DFT results

monoclinic Zr<sub>3</sub>NbSi<sub>4</sub> in Pm
functional: PBEsol
incompressibility: 162 GPa

B2 MnPd in Pm-3m, +2.4% biaxial strain in the (001) plane
functional: PBEsol
remark: not the ground state; without LO-TO splitting
highest optical phonon frequency at Γ: 210 cm⁻¹